Formula, Space group, Theory, Result
Ga₂Ti₃, "P4/mbm, No. 127", DFT-r2SCAN, magnetization M 0.0 Bohr magnetons per atom
IrLuS₃, "Pnma, No. 62", "a learned potential, which relaxed it where DFT didn't", MLIP-optimized volume 17.43 Å3/atom; formation energy of the structure optimised solely with a machine-learnt potential -1.359 eV atom⁻¹; energy above hull (E_hull) from relaxation with only a machine learning interatomic potential 63 meV atom⁻¹
LuHfNbO6, Pc, DFT-HSE06, energy relative to competing phases 37 meV atom⁻¹
rhombohedral CsGeBr3, R3m, DFT-r2SCAN, volume per atom 37 Å3/atom
HgRbCl₃, "P6₃/mmc, No. 194", DFT-r2SCAN, ΔEf -1.4 eV atom⁻¹
Bi₃Mn₄Sb, "P6₃/mmc, No. 194", DFT-r2SCAN, site magnetic moment (max.) 4.09 μB; net magnetization 0.96 T; unsigned degree of spin polarisation at EF 16 %; energy change from FM to the most stable non-FM ordering 167 meV per magnetic atom
Co₆ScSiP₃, "P6̄m2, No. 187", DFT-r2SCAN, density 6.85 g cm⁻³; atomisation energy per atom 4.97 eV atom⁻¹; N(EF) 0.31 per eV per atom
BiMn₂Sb, "P6̄m2, No. 187", DFT-r2SCAN, density 7.95 g cm⁻³; energy relative to competing phases 3 meV atom⁻¹; atomisation energy per atom 2.96 eV atom⁻¹; N(EF) 0.39 per eV per atom
HgBaSe₂, "Pmc2₁, No. 26", DFT-r2SCAN, density 6.37 g cm⁻³; energy relative to competing phases 18 meV atom⁻¹; atomisation energy per atom 3.24 eV atom⁻¹
Ni₂Y₅Sb, "I4/mcm, No. 140", DFT-r2SCAN, density 5.81 g cm⁻³; energy relative to competing phases 9 meV atom⁻¹; atomisation energy per atom 4.61 eV atom⁻¹; N(EF) 0.81 per eV per atom
BaCuSb2, P4/nmm, "the learned potential PET-MAD, at its own relaxed structure and not DFT's", "volume V after geometry optimisation with a machine-learned force field 28.88 Å3/atom; E_f (MLIP energies, MLIP-relaxed geometries) -0.639 eV atom⁻¹; formation energy with respect to competing phases, with relaxations and energies from the same ML interatomic potential 45 meV atom⁻¹"
Pb₅Mg, "R3̄, No. 148", DFT-r2SCAN, density 9.81 g cm⁻³; energy relative to competing phases 64 meV atom⁻¹; atomisation energy per atom 2.61 eV atom⁻¹; N(EF) 0.42 per eV per atom